Relaxed structures from a DFT study of the reaction WF6 → WF5* + F* (dissociative adsorption) on bare amorphous InGaZnO4

They can include metastable forms, forms that only their symmetry keeps from distorting, and reference structures, such as a clean host or a free molecule. Many lattices were held, and may come from another functional. Learned potentials proposed many of the starting structures, and made any amorphous part.

A slab (6 F, 12 Ga, 6 H, 12 In, 51 O, 1 W and 12 Zn atoms), relaxed in r2SCAN+rVV10 with the first 49 atoms held:
100
Lattice="10.829 0 0 0.3179 10.7511 0 0 0 27.5" pbc="T T F"
H 6.159 1.301 6.038
H 9.985 6.903 6
O 6.706 1.677 6.732
H 1.831 8.44 6.737
O 10.09 6.826 6.95
O 8.868 9.608 7.05
H 6.772 5.285 7.134
O 2.513 8.651 7.381
H 3.297 10.146 7.561
Zn 3.717 7.121 7.902
Zn 6.086 3.032 8.03
O 6.423 4.947 7.963
O 2.601 5.678 8.016
In 7.698 0.346 8.124
Zn 0.766 6.134 8.088
Ga 9.493 8.29 8.071
O 3.888 10.652 8.162
O 5.386 7.717 8.442
O 4.489 2.702 9.114
O 0.259 7.92 9.051
O 1.716 3.176 9.243
Zn 1.709 9.127 9.236
Ga 4.83 9.322 9.173
O 7.258 2.042 9.269
In 2.622 1.39 9.402
H 9.552 5.044 9.396
O 10.501 5.272 9.447
O 6.345 10.305 9.376
O 8.415 7.617 9.45
In 3.377 4.463 9.578
In 6.727 6.307 9.645
O 9.246 10.389 9.787
O 0.994 0.127 9.881
O 3.435 8.629 10.243
In 5.629 1.426 10.6
O 8.09 4.944 10.619
O 4.987 5.459 10.582
Ga 10.218 0.599 10.681
O 9.913 2.411 10.734
Zn 8.079 2.971 10.749
In 10.23 7.105 10.838
In 7.68 9.351 10.783
In 0.573 3.853 10.89
O 3.678 0.929 11.12
O 2.184 5.177 11.183
Zn 4.381 7.154 11.381
O 6.287 7.765 11.385
O 6.467 2.804 11.964
Zn 2.419 8.977 11.968
O 0.573 8.473 11.933
O 6.575 0.086 11.963
O 10.425 5.539 12.206
Zn 5.709 4.574 12.294
O 1.526 2.485 12.419
Ga 8.697 4.977 12.445
O 8.765 8.317 12.369
O 10.011 0.334 12.54
Ga 2.943 1.274 12.816
O 3.21 7.305 12.913
Ga 10.233 9.315 13.095
In 2.389 5.351 13.235
O 7.165 5.681 13.18
Ga 7.087 7.533 13.162
O 9.037 3.386 13.333
O 2.872 10.256 13.29
In 6.453 1.281 13.589
O 4.304 4.605 13.627
In 10.716 2.05 13.681
O 4.385 1.718 13.893
O 5.759 8.54 14.133
Zn 3.877 8.511 14.323
O 1.257 4.593 14.798
O 6.582 2.948 14.934
Ga 4.741 3.311 14.877
O 8.05 7.738 14.91
O 10.729 9.56 14.878
O 7.304 0 14.976
O 1.477 1.494 15.017
Zn 1.926 10.404 15.042
Ga 8.341 3.32 15.099
Ga 6.943 9.153 15.423
O 9.494 1.918 15.461
Zn 9.099 0.08 15.7
O 2.584 8.75 15.71
O 8.964 4.867 15.884
Zn 0.897 8.059 15.855
Ga 10.868 4.954 16.194
Ga 8.73 6.685 16.191
In 2.056 3.005 16.313
O 10.575 6.781 16.438
O 3.994 3.342 16.488
F 8.71 9.388 17.004
F 6.301 8.981 17.128
O 0.604 3.808 17.431
O 7.969 7.113 17.832
W 7.771 8.62 18.79
F 7.474 10.447 18.913
F 9.548 9.008 19.191
F 6.041 8.413 19.406
F 8.021 7.819 20.43

A slab (6 F, 12 Ga, 6 H, 12 In, 51 O, 1 W and 12 Zn atoms), relaxed in r2SCAN+rVV10 with the first 49 atoms held:
100
Lattice="10.829 0 0 0.3179 10.7511 0 0 0 27.5" pbc="T T F"
H 6.159 1.301 6.038
H 9.985 6.903 6
O 6.706 1.677 6.732
H 1.831 8.44 6.737
O 10.09 6.826 6.95
O 8.868 9.608 7.05
H 6.772 5.285 7.134
O 2.513 8.651 7.381
H 3.297 10.146 7.561
Zn 3.717 7.121 7.902
Zn 6.086 3.032 8.03
O 6.423 4.947 7.963
O 2.601 5.678 8.016
In 7.698 0.346 8.124
Zn 0.766 6.134 8.088
Ga 9.493 8.29 8.071
O 3.888 10.652 8.162
O 5.386 7.717 8.442
O 4.489 2.702 9.114
O 0.259 7.92 9.051
O 1.716 3.176 9.243
Zn 1.709 9.127 9.236
Ga 4.83 9.322 9.173
O 7.258 2.042 9.269
In 2.622 1.39 9.402
H 9.552 5.044 9.396
O 10.501 5.272 9.447
O 6.345 10.305 9.376
O 8.415 7.617 9.45
In 3.377 4.463 9.578
In 6.727 6.307 9.645
O 9.246 10.389 9.787
O 0.994 0.127 9.881
O 3.435 8.629 10.243
In 5.629 1.426 10.6
O 8.09 4.944 10.619
O 4.987 5.459 10.582
Ga 10.218 0.599 10.681
O 9.913 2.411 10.734
Zn 8.079 2.971 10.749
In 10.23 7.105 10.838
In 7.68 9.351 10.783
In 0.573 3.853 10.89
O 3.678 0.929 11.12
O 2.184 5.177 11.183
Zn 4.381 7.154 11.381
O 6.287 7.765 11.385
O 6.467 2.804 11.964
Zn 2.419 8.977 11.968
O 0.584 8.449 11.943
O 6.571 0.087 11.962
O 10.428 5.536 12.21
Zn 5.712 4.575 12.291
O 8.771 8.309 12.344
O 1.509 2.492 12.438
Ga 8.698 4.972 12.446
O 10.011 0.309 12.533
Ga 2.93 1.282 12.811
O 3.225 7.319 12.917
Ga 10.232 9.291 13.088
In 2.386 5.377 13.233
O 7.166 5.678 13.178
Ga 7.078 7.536 13.162
O 9.041 3.366 13.314
O 2.859 10.269 13.282
In 6.393 1.279 13.59
O 4.298 4.621 13.613
In 10.698 2.005 13.68
O 4.348 1.756 13.905
O 5.801 8.544 14.181
Zn 3.92 8.457 14.366
O 1.292 4.663 14.843
O 8.105 7.727 14.847
O 6.572 2.969 14.93
Ga 4.739 3.356 14.88
O 10.707 9.541 14.875
O 7.213 0.04 15.001
O 1.451 1.474 15.04
Zn 1.916 10.375 15.022
Ga 8.342 3.285 15.071
O 9.467 1.868 15.45
Ga 7.034 9.135 15.493
Zn 9.032 0.032 15.704
O 2.543 8.701 15.677
O 9.008 4.828 15.835
Zn 0.841 8.034 15.851
Ga 8.7 6.635 16.128
Ga 10.879 4.964 16.227
F 5.058 6.319 16.237
In 2.06 3.009 16.283
O 3.996 3.367 16.499
O 10.507 6.786 16.54
F 8.472 9.34 16.872
F 5.832 8.693 16.983
O 0.633 3.812 17.45
O 7.354 6.632 17.453
W 5.65 6.904 17.906
F 3.898 7.5 18.133
F 5.348 5.319 18.733
F 6.059 7.804 19.454

A slab (6 F, 12 Ga, 6 H, 12 In, 51 O, 1 W and 12 Zn atoms), relaxed in r2SCAN+rVV10 with the first 49 atoms held:
100
Lattice="10.829 0 0 0.3179 10.7511 0 0 0 27.5" pbc="T T F"
H 6.159 1.301 6.038
H 9.985 6.903 6
O 6.706 1.677 6.732
H 1.831 8.44 6.737
O 10.09 6.826 6.95
O 8.868 9.608 7.05
H 6.772 5.285 7.134
O 2.513 8.651 7.381
H 3.297 10.146 7.561
Zn 3.717 7.121 7.902
Zn 6.086 3.032 8.03
O 6.423 4.947 7.963
O 2.601 5.678 8.016
In 7.698 0.346 8.124
Zn 0.766 6.134 8.088
Ga 9.493 8.29 8.071
O 3.888 10.652 8.162
O 5.386 7.717 8.442
O 4.489 2.702 9.114
O 0.259 7.92 9.051
O 1.716 3.176 9.243
Zn 1.709 9.127 9.236
Ga 4.83 9.322 9.173
O 7.258 2.042 9.269
In 2.622 1.39 9.402
H 9.552 5.044 9.396
O 10.501 5.272 9.447
O 6.345 10.305 9.376
O 8.415 7.617 9.45
In 3.377 4.463 9.578
In 6.727 6.307 9.645
O 9.246 10.389 9.787
O 0.994 0.127 9.881
O 3.435 8.629 10.243
In 5.629 1.426 10.6
O 8.09 4.944 10.619
O 4.987 5.459 10.582
Ga 10.218 0.599 10.681
O 9.913 2.411 10.734
Zn 8.079 2.971 10.749
In 10.23 7.105 10.838
In 7.68 9.351 10.783
In 0.573 3.853 10.89
O 3.678 0.929 11.12
O 2.184 5.177 11.183
Zn 4.381 7.154 11.381
O 6.287 7.765 11.385
O 6.467 2.804 11.964
Zn 2.419 8.977 11.968
O 0.563 8.487 11.936
O 6.581 0.089 11.96
O 10.423 5.54 12.206
Zn 5.699 4.568 12.293
O 1.536 2.486 12.419
Ga 8.695 4.973 12.444
O 8.758 8.321 12.39
O 10.008 0.347 12.538
Ga 2.958 1.275 12.825
O 3.203 7.293 12.91
Ga 10.227 9.335 13.109
In 2.391 5.332 13.236
O 7.154 5.669 13.167
Ga 7.084 7.517 13.153
O 9.036 3.394 13.346
O 2.879 10.252 13.289
In 6.514 1.286 13.588
O 4.302 4.577 13.635
In 10.724 2.053 13.686
O 4.424 1.688 13.891
O 5.73 8.556 14.086
Zn 3.849 8.52 14.306
O 1.255 4.571 14.795
Ga 4.76 3.28 14.879
O 7.966 7.688 14.935
O 10.757 9.593 14.88
O 7.73 10.699 14.918
O 1.512 1.502 15
O 6.607 2.927 14.955
Zn 1.927 10.411 15.04
Ga 8.36 3.346 15.123
Ga 6.904 9.164 15.35
O 9.525 1.95 15.47
O 2.601 8.766 15.73
Zn 9.128 0.119 15.825
O 8.963 4.902 15.917
Zn 0.903 8.082 15.853
Ga 10.869 4.935 16.197
Ga 8.787 6.748 16.223
In 2.071 3.007 16.311
O 10.626 6.764 16.436
O 4.015 3.312 16.492
F 9.113 8.995 16.921
O 6.581 9.254 17.187
O 0.623 3.803 17.439
F 8.273 0.228 17.88
F 7.989 7.141 17.851
W 7.815 9.278 18.488
F 9.402 8.874 19.356
F 7.102 10.557 19.592
F 6.897 8.217 19.675

A slab (6 F, 12 Ga, 6 H, 12 In, 51 O, 1 W and 12 Zn atoms), relaxed in r2SCAN+rVV10 with the first 49 atoms held:
100
Lattice="10.829 0 0 0.3179 10.7511 0 0 0 27.5" pbc="T T F"
H 6.159 1.301 6.038
H 9.985 6.903 6
O 6.706 1.677 6.732
H 1.832 8.44 6.737
O 10.09 6.826 6.95
O 8.868 9.608 7.05
H 6.772 5.285 7.134
O 2.513 8.651 7.381
H 3.297 10.146 7.561
Zn 3.717 7.121 7.902
Zn 6.086 3.032 8.03
O 6.423 4.947 7.963
O 2.601 5.678 8.016
In 7.698 0.346 8.124
Zn 0.766 6.134 8.088
Ga 9.493 8.29 8.071
O 3.888 10.652 8.162
O 5.386 7.717 8.442
O 4.489 2.702 9.114
O 0.259 7.92 9.051
O 1.716 3.176 9.243
Zn 1.709 9.127 9.236
Ga 4.83 9.322 9.173
O 7.258 2.042 9.269
In 2.622 1.39 9.402
H 9.552 5.044 9.396
O 10.501 5.272 9.447
O 8.415 7.617 9.45
O 6.345 10.305 9.376
In 3.377 4.463 9.578
In 6.727 6.307 9.645
O 9.246 10.39 9.787
O 0.994 0.127 9.881
O 3.435 8.628 10.243
In 5.629 1.426 10.6
O 8.09 4.944 10.619
O 4.987 5.459 10.582
Ga 10.218 0.599 10.681
O 9.913 2.411 10.734
Zn 8.079 2.971 10.749
In 10.23 7.105 10.838
In 7.68 9.351 10.783
In 0.573 3.853 10.89
O 3.678 0.929 11.12
O 2.184 5.177 11.183
Zn 4.381 7.154 11.381
O 6.286 7.765 11.385
O 6.467 2.804 11.964
Zn 2.419 8.978 11.968
O 0.564 8.487 11.935
O 6.58 0.088 11.96
O 10.423 5.54 12.206
Zn 5.699 4.569 12.292
O 1.535 2.485 12.417
Ga 8.695 4.974 12.443
O 8.759 8.321 12.388
O 10.006 0.347 12.538
Ga 2.957 1.276 12.825
O 3.204 7.295 12.911
Ga 10.228 9.334 13.108
In 2.391 5.335 13.236
O 7.154 5.669 13.168
Ga 7.084 7.517 13.153
O 9.036 3.395 13.346
O 2.878 10.253 13.289
In 6.512 1.286 13.588
O 4.301 4.577 13.633
In 10.722 2.054 13.684
O 4.424 1.69 13.89
O 5.729 8.556 14.086
Zn 3.848 8.528 14.304
O 1.255 4.572 14.794
Ga 4.759 3.282 14.879
O 7.968 7.692 14.933
O 10.759 9.594 14.878
O 7.723 10.701 14.921
O 1.511 1.505 14.996
O 6.606 2.929 14.954
Zn 1.918 10.413 15.036
Ga 8.359 3.348 15.122
Ga 6.9 9.164 15.352
O 9.524 1.95 15.469
O 2.604 8.775 15.733
Zn 9.124 0.119 15.821
O 8.964 4.904 15.916
Zn 0.911 8.083 15.856
Ga 10.87 4.937 16.196
Ga 8.79 6.752 16.219
In 2.071 3.006 16.309
O 10.629 6.767 16.433
O 4.014 3.315 16.491
F 9.113 9.008 16.918
O 6.576 9.247 17.188
O 0.625 3.805 17.439
F 8.252 0.233 17.886
F 8.001 7.146 17.85
W 7.812 9.279 18.489
F 9.406 8.885 19.349
F 7.089 10.545 19.6
F 6.907 8.207 19.677

A slab (6 F, 12 Ga, 6 H, 12 In, 51 O, 1 W and 12 Zn atoms), relaxed in r2SCAN+rVV10 with the first 49 atoms held:
100
Lattice="10.829 0 0 0.3179 10.7511 0 0 0 27.5" pbc="T T F"
H 6.159 1.301 6.038
H 9.985 6.903 6
O 6.706 1.677 6.732
H 1.831 8.44 6.737
O 10.09 6.826 6.95
O 8.868 9.608 7.05
H 6.772 5.285 7.134
O 2.513 8.651 7.381
H 3.297 10.146 7.561
Zn 3.717 7.121 7.902
Zn 6.086 3.032 8.03
O 6.423 4.947 7.963
O 2.601 5.678 8.016
In 7.698 0.346 8.124
Zn 0.766 6.134 8.088
Ga 9.493 8.29 8.071
O 3.888 10.652 8.162
O 5.386 7.717 8.442
O 4.489 2.702 9.114
O 0.259 7.92 9.051
O 1.716 3.176 9.243
Zn 1.709 9.127 9.236
Ga 4.83 9.322 9.173
O 7.258 2.042 9.269
In 2.622 1.39 9.402
H 9.552 5.044 9.396
O 10.501 5.272 9.447
O 6.345 10.305 9.376
O 8.415 7.617 9.45
In 3.377 4.463 9.578
In 6.727 6.307 9.645
O 9.246 10.389 9.787
O 0.994 0.127 9.881
O 3.435 8.629 10.243
In 5.629 1.426 10.6
O 8.09 4.944 10.619
O 4.987 5.459 10.582
Ga 10.218 0.599 10.681
O 9.913 2.411 10.734
Zn 8.079 2.971 10.749
In 10.23 7.105 10.838
In 7.68 9.351 10.783
In 0.573 3.853 10.89
O 3.678 0.929 11.12
O 2.184 5.177 11.183
Zn 4.381 7.154 11.381
O 6.287 7.765 11.385
O 6.467 2.804 11.964
Zn 2.419 8.977 11.968
O 0.57 8.493 11.899
O 6.565 0.074 11.994
O 10.424 5.553 12.205
Zn 5.713 4.574 12.284
O 1.553 2.485 12.397
Ga 8.694 4.995 12.436
O 8.762 8.326 12.376
O 10.037 0.374 12.571
Ga 2.933 1.261 12.804
O 3.172 7.284 12.884
Ga 10.245 9.338 13.054
In 2.348 5.32 13.242
O 7.176 5.7 13.2
Ga 7.102 7.549 13.176
O 9.003 3.393 13.294
O 2.871 10.251 13.288
In 6.388 1.254 13.623
O 4.299 4.662 13.596
In 10.797 2.232 13.737
O 4.352 1.782 13.86
O 5.732 8.501 14.139
Zn 3.849 8.475 14.286
O 1.067 4.424 14.633
O 6.524 2.926 14.933
Ga 4.685 3.368 14.854
O 10.661 9.505 14.873
Ga 8.275 3.335 15.042
O 8.051 7.798 14.981
Zn 1.93 10.362 15.048
O 1.434 1.445 15.081
O 7.558 10.716 15.101
Zn 9.114 0.152 15.353
O 9.469 1.974 15.429
Ga 6.833 9.097 15.487
O 2.494 8.635 15.61
Zn 0.831 7.948 15.778
O 8.934 4.817 15.878
F 4.246 10.717 15.931
Ga 10.856 4.849 16.14
Ga 8.679 6.619 16.224
O 3.904 3.561 16.426
O 10.542 6.687 16.425
In 2.087 2.778 16.526
O 5.987 9.389 17.156
O 0.612 3.778 17.435
F 5.552 1.299 17.523
F 7.75 7.112 17.642
W 4.8 10.568 17.749
F 3.001 1.109 17.905
F 3.478 9.35 18.155
F 5.222 10.623 19.532

A slab (6 F, 12 Ga, 6 H, 12 In, 51 O, 1 W and 12 Zn atoms), relaxed in r2SCAN+rVV10 with the first 49 atoms held:
100
Lattice="10.829 0 0 0.3179 10.7511 0 0 0 27.5" pbc="T T F"
H 6.159 1.301 6.038
H 9.985 6.903 6
O 6.706 1.677 6.732
H 1.831 8.44 6.737
O 10.09 6.826 6.95
O 8.868 9.608 7.05
H 6.772 5.285 7.134
O 2.513 8.651 7.381
H 3.297 10.146 7.561
Zn 3.717 7.121 7.902
Zn 6.086 3.032 8.03
O 6.423 4.947 7.963
O 2.601 5.678 8.016
In 7.698 0.346 8.124
Zn 0.766 6.134 8.088
Ga 9.493 8.29 8.071
O 3.888 10.652 8.162
O 5.386 7.717 8.442
O 4.489 2.702 9.114
O 0.259 7.92 9.051
O 1.716 3.176 9.243
Zn 1.709 9.127 9.236
Ga 4.83 9.322 9.173
O 7.258 2.042 9.269
In 2.622 1.39 9.402
H 9.552 5.044 9.396
O 10.501 5.272 9.447
O 6.345 10.305 9.376
O 8.415 7.617 9.45
In 3.377 4.463 9.578
In 6.727 6.307 9.645
O 9.246 10.389 9.787
O 0.994 0.127 9.881
O 3.435 8.629 10.243
In 5.629 1.426 10.6
O 8.09 4.944 10.619
O 4.987 5.459 10.582
Ga 10.218 0.599 10.681
O 9.913 2.411 10.734
Zn 8.079 2.971 10.749
In 10.23 7.105 10.838
In 7.68 9.351 10.783
In 0.573 3.853 10.89
O 3.678 0.929 11.12
O 2.184 5.177 11.183
Zn 4.381 7.154 11.381
O 6.287 7.765 11.385
O 6.467 2.804 11.964
Zn 2.419 8.977 11.968
O 0.57 8.474 11.94
O 6.557 0.077 11.956
O 10.426 5.536 12.206
Zn 5.707 4.574 12.309
O 1.54 2.493 12.421
Ga 8.696 4.979 12.445
O 8.766 8.311 12.364
O 10.017 0.332 12.542
Ga 2.948 1.266 12.821
O 3.206 7.298 12.909
Ga 10.222 9.313 13.1
In 2.392 5.344 13.235
O 7.171 5.691 13.193
Ga 7.097 7.541 13.17
O 9.013 3.368 13.3
O 2.864 10.25 13.298
In 6.475 1.284 13.576
O 4.299 4.58 13.64
In 10.719 2.064 13.662
O 4.399 1.688 13.894
O 5.724 8.505 14.144
Zn 3.836 8.503 14.328
O 1.258 4.63 14.815
O 6.58 2.937 14.925
Ga 4.733 3.277 14.888
O 8.073 7.811 14.933
O 10.723 9.555 14.885
O 7.719 10.683 14.851
O 1.476 1.495 15.009
Zn 1.898 10.401 15.043
Ga 8.334 3.325 15.081
Ga 6.891 9.17 15.393
O 9.524 1.965 15.451
Zn 9.144 0.13 15.648
O 2.546 8.74 15.72
O 8.972 4.88 15.806
Zn 0.859 8.04 15.868
Ga 10.843 4.989 16.197
Ga 8.643 6.664 16.217
In 2.027 3.021 16.309
O 3.979 3.277 16.496
O 10.503 6.807 16.489
O 6.407 9.554 17.149
O 0.594 3.847 17.434
F 8.895 10.035 17.443
F 6.89 1.297 17.495
F 7.613 6.955 17.611
W 7.228 10.461 18.465
F 5.428 0.221 19.394
F 8.157 0.588 19.533
F 7.5 9.004 19.542

A slab (6 F, 12 Ga, 6 H, 12 In, 51 O, 1 W and 12 Zn atoms), relaxed in r2SCAN+rVV10 with the first 49 atoms held:
100
Lattice="10.829 0 0 0.3179 10.7511 0 0 0 27.5" pbc="T T F"
H 6.159 1.301 6.038
H 9.985 6.903 6
O 6.706 1.677 6.732
H 1.831 8.44 6.737
O 10.09 6.826 6.95
O 8.868 9.608 7.05
H 6.772 5.285 7.134
O 2.513 8.651 7.381
H 3.297 10.146 7.561
Zn 3.717 7.121 7.902
Zn 6.086 3.032 8.03
O 6.423 4.947 7.963
O 2.601 5.678 8.016
In 7.698 0.346 8.124
Zn 0.766 6.134 8.088
Ga 9.493 8.29 8.071
O 3.888 10.652 8.162
O 5.386 7.717 8.442
O 4.489 2.702 9.114
O 0.259 7.92 9.051
O 1.716 3.176 9.243
Zn 1.709 9.127 9.236
Ga 4.83 9.322 9.173
O 7.258 2.042 9.269
In 2.622 1.39 9.402
H 9.552 5.044 9.396
O 10.501 5.272 9.447
O 6.345 10.305 9.376
O 8.415 7.617 9.45
In 3.377 4.463 9.578
In 6.727 6.307 9.645
O 9.246 10.389 9.787
O 0.994 0.127 9.881
O 3.435 8.629 10.243
In 5.629 1.426 10.6
O 8.09 4.944 10.619
O 4.987 5.459 10.582
Ga 10.218 0.599 10.681
O 9.913 2.411 10.734
Zn 8.079 2.971 10.749
In 10.23 7.105 10.838
In 7.68 9.351 10.783
In 0.573 3.853 10.89
O 3.678 0.929 11.12
O 2.184 5.177 11.183
Zn 4.381 7.154 11.381
O 6.287 7.765 11.385
O 6.467 2.804 11.964
Zn 2.419 8.977 11.968
O 6.539 0.054 12.019
O 0.612 8.402 11.99
Zn 5.753 4.588 12.223
O 10.451 5.522 12.21
O 8.828 8.281 12.185
O 1.498 2.479 12.399
Ga 8.707 5.001 12.436
O 9.978 0.273 12.535
Ga 2.895 1.266 12.785
O 3.212 7.307 12.899
Ga 10.21 9.224 13.094
In 2.314 5.406 13.234
O 7.17 5.676 13.185
Ga 7.133 7.551 13.173
O 9.015 3.385 13.283
O 2.876 10.265 13.262
In 10.664 2.025 13.611
O 4.301 4.715 13.562
In 6.343 1.055 13.749
O 4.333 1.766 13.862
O 5.794 8.371 14.298
Zn 3.921 8.389 14.381
Ga 4.797 3.375 14.644
O 8.367 7.874 14.599
O 1.252 4.59 14.83
O 10.704 9.581 14.878
O 1.411 1.448 14.958
O 6.541 2.853 14.962
Ga 8.302 3.339 15.026
Zn 1.94 10.336 14.995
O 7.461 10.562 15.266
Zn 9 0.06 15.424
O 9.419 1.899 15.384
O 2.484 8.604 15.594
Ga 6.922 8.827 15.738
O 8.926 4.879 15.81
Zn 0.796 7.996 15.808
F 3.779 0.035 15.888
Ga 8.609 6.736 16.056
F 3.845 3.548 16.216
Ga 10.816 5.008 16.182
In 1.829 2.836 16.368
O 10.455 6.798 16.493
O 7.394 7.62 17.031
F 5.692 9.584 17.242
F 5.498 1.397 17.338
O 0.583 3.916 17.467
W 4.096 0.258 17.761
O 2.846 1.477 17.782
F 3.299 9.593 18.167
F 4.683 0.269 19.5

A slab (6 F, 12 Ga, 6 H, 12 In, 51 O, 1 W and 12 Zn atoms), relaxed in r2SCAN+rVV10 with the first 49 atoms held:
100
Lattice="10.829 0 0 0.3179 10.7511 0 0 0 27.5" pbc="T T F"
H 6.159 1.301 6.038
H 9.985 6.903 6
O 6.706 1.677 6.732
H 1.832 8.44 6.737
O 10.09 6.826 6.95
O 8.868 9.608 7.05
H 6.772 5.285 7.134
O 2.513 8.651 7.381
H 3.297 10.146 7.561
Zn 3.717 7.121 7.902
Zn 6.086 3.032 8.03
O 6.423 4.947 7.963
O 2.601 5.678 8.016
In 7.698 0.346 8.124
Zn 0.766 6.134 8.088
Ga 9.493 8.29 8.071
O 3.888 10.652 8.162
O 5.386 7.717 8.442
O 4.489 2.702 9.114
O 0.259 7.92 9.051
O 1.716 3.176 9.243
Zn 1.709 9.127 9.236
Ga 4.83 9.322 9.173
O 7.258 2.042 9.269
In 2.622 1.39 9.402
H 9.552 5.044 9.396
O 10.501 5.272 9.447
O 8.415 7.617 9.45
O 6.345 10.305 9.376
In 3.377 4.463 9.578
In 6.727 6.307 9.645
O 9.246 10.39 9.787
O 0.994 0.127 9.881
O 3.435 8.628 10.243
In 5.629 1.426 10.6
O 8.09 4.944 10.619
O 4.987 5.459 10.582
Ga 10.218 0.599 10.681
O 9.913 2.411 10.734
Zn 8.079 2.971 10.749
In 10.23 7.105 10.838
In 7.68 9.351 10.783
In 0.573 3.853 10.89
O 3.678 0.929 11.12
O 2.184 5.177 11.183
Zn 4.381 7.154 11.381
O 6.286 7.765 11.385
O 6.467 2.804 11.964
Zn 2.419 8.978 11.968
O 6.561 0.069 12.011
O 0.611 8.394 12.03
O 10.437 5.519 12.213
O 8.832 8.284 12.179
Zn 5.707 4.562 12.294
O 1.509 2.467 12.357
Ga 8.688 5.011 12.418
O 9.976 0.253 12.528
Ga 2.922 1.263 12.82
O 3.26 7.304 12.932
Ga 7.155 7.537 13.126
In 2.415 5.387 13.22
O 7.155 5.677 13.184
Ga 10.208 9.213 13.161
O 8.972 3.393 13.261
O 2.957 10.225 13.271
In 10.633 2.026 13.536
O 4.294 4.584 13.635
In 6.411 1.188 13.682
O 4.357 1.704 13.937
O 5.87 8.441 14.251
Zn 3.969 8.471 14.365
O 8.449 7.851 14.552
O 1.433 1.425 14.807
O 1.241 4.535 14.769
Ga 4.706 3.306 14.903
O 10.717 9.628 14.926
O 6.552 2.908 14.987
Ga 8.298 3.404 15.024
Zn 1.909 10.316 14.956
O 7.599 10.698 15.208
O 9.541 2.081 15.406
Ga 7.142 8.951 15.523
Zn 9.146 0.222 15.66
O 2.628 8.717 15.684
O 8.922 4.989 15.787
Ga 10.791 5.129 15.914
Ga 8.679 6.877 16.132
In 1.946 2.825 16.161
Zn 0.895 8.261 16.215
O 3.814 3.391 16.461
O 10.543 6.837 16.497
O 7.495 7.933 17.007
F 0.518 3.958 17.264
F 1.164 1.221 17.617
F 9.453 0.371 17.704
F 0.807 9.455 17.834
W 0.07 0.347 18.995
O 10.454 1.801 19.724
F 1.96 10.75 19.873
F 10.258 9.941 20.042
